HSE06 on r²SCAN geometries predicts that a recoiling P atom in InP (F-43m) (bonded to 4 In, 144-atom cell at 0 K, kicked along [0.75 0.4 1], 54° from pointing at a bonded neighbour, on a line that passes 1.4 Å from the P atom 3.9 Å ahead, one trajectory after a recoil of 10.9 eV) (remark: not checked against measurements; may be off, as a trajectory didn't conserve energy well) has a highest potential energy of any trajectory frame, referenced to the ideal crystal of 8.98 eV.
RPBE on r²SCAN geometries gives a recoil event initiated on the silicon sublattice of Si2N2O (sinoite-type, a > b > c, 3 N + 1 O coordinated site, 200 atoms, T = 0 K, PKA direction [-1 0.3 -0.33], 23° off the closest bond, passing 0.6 Å from the O atom 1.5 Å ahead, one run with a 32.6 eV recoil) (remark: not checked against measurements) a highest potential energy of any trajectory frame, referenced to the ideal crystal of 24.49 eV.
RPBE on r²SCAN geometries gives a recoil event initiated on the carbon sublattice of SiC (P63mc) (one simulation of a 27.1 eV primary knock-on atom with 4 bonds to Si on one of the crystallographically distinct 4H sites, supercell of 192 atoms at 0 K, launched in the [-1 0.52 0.48 0.73] direction, 45° from head-on to a bonded atom, along a line missing the silicon atom 4.3 Å ahead by 0.9 Å) (remark: not checked against measurements) a highest potential energy of any trajectory frame, referenced to the ideal crystal of 21.95 eV.
r²SCAN molecular dynamics gives a recoil event initiated on the nitrogen sublattice of GaN (P63mc) (wurtzite lattice, 4 Ga nearest neighbours, simulation cell of 192 atoms at 0 K, initial velocity at roughly 3° to [000-1] and 3° to the direction towards a bonded neighbour, along a line passing 0.1 Å from the Ga atom 1.9 Å in front, a single 74 eV recoil event) (remark: the pseudopotentials are a few % off in the closest collision) an excess potential energy over the defect-free crystal at t = 293.17 fs of 35.46 eV, an excess potential energy over the defect-free crystal at t = 437.86 fs of 25.63 eV and an excess potential energy over the defect-free crystal at t = 657.65 fs of 19.32 eV.
r²SCAN molecular dynamics gives a recoil event initiated on the aluminum sublattice of AlSb (F-43m) (144-atom simulation box at 0 K, one trajectory at recoil energy 11.9 eV, 4 bonded Sb neighbours, knock-on direction tilted approx. 3° from [110] and 38° from the direction towards one of them, Al atom 4.4 Å forward along the recoil axis and 0.2 Å off it) an excess potential energy over the defect-free crystal at t = 3.67 fs of 0.46 eV, an excess potential energy over the defect-free crystal at t = 4.92 fs of 0.82 eV, an excess potential energy over the defect-free crystal at t = 7.47 fs of 1.85 eV, an excess potential energy over the defect-free crystal at t = 11.6 fs of 3.83 eV, an excess potential energy over the defect-free crystal at t = 16.24 fs of 4.63 eV and an excess potential energy over the defect-free crystal at t = 24.18 fs of 3.17 eV.
r²SCAN molecular dynamics predicts that a recoiling F atom in AlF3 (α-AlF3 structure, bonded to 2 Al, 176-atom cell at 0 K, kicked along [-0.74 -0.26 1 0.58], 97° from pointing at a bonded neighbour, on a line that passes 0.1 Å from the F atom 2.9 Å ahead, one trajectory after a recoil of 24.8 eV) has an excess potential energy over the defect-free crystal at t = 2.84 fs of 0.62 eV, an excess potential energy over the defect-free crystal at t = 4.26 fs of 1.46 eV, an excess potential energy over the defect-free crystal at t = 6.41 fs of 3.47 eV, an excess potential energy over the defect-free crystal at t = 9.4 fs of 8.34 eV, an excess potential energy over the defect-free crystal at t = 13.64 fs of 15.20 eV and an excess potential energy over the defect-free crystal at t = 20.66 fs of 8.33 eV.
PBEsol on r²SCAN geometries gives a recoiling W atom in WSe2 (2H polytype, bonded to 6 Se, 150-atom cell at 0 K, at r2SCAN+rVV10's lattice, kicked along [-1 0.52 0.48 0.11], 36° from pointing at a bonded neighbour, on a line that passes 0.9 Å from the W atom 3.2 Å ahead, one trajectory after a recoil of 51.4 eV) (remark: not checked against measurements) a highest potential energy of any trajectory frame, referenced to the ideal crystal of 36.25 eV.
r²SCAN molecular dynamics predicts that a recoil event initiated on the boron sublattice of BN (F-43m) (184-atom simulation box at 0 K, one trajectory at recoil energy 27.1 eV, 4 bonded N neighbours, knock-on direction tilted approx. 3° from [110] and 38° from the direction towards one of them, B atom 2.5 Å forward along the recoil axis and 0.1 Å off it) has an excess potential energy over the defect-free crystal at t = 23.72 fs of 19.91 eV, an excess potential energy over the defect-free crystal at t = 35.09 fs of 20.07 eV, an excess potential energy over the defect-free crystal at t = 52.34 fs of 19.50 eV, an excess potential energy over the defect-free crystal at t = 77.36 fs of 20.13 eV and an excess potential energy over the defect-free crystal at t = 114.63 fs of 19.29 eV.
PBEsol on r²SCAN geometries predicts that a recoil event initiated on the sulfur sublattice of MoS2 (2H stacking, PKA with 3 bonded Mo, 150-atom cell, 0 K, lattice from r2SCAN+rVV10, launched along [0.7 0.3 -1 0.48] (31° from a bonded neighbour), path 0.8 Å from the S atom 4.4 Å in front, one trajectory with 51.4 eV recoil energy) (remark: not checked against measurements) has a highest potential energy of any trajectory frame, referenced to the ideal crystal of 35.84 eV.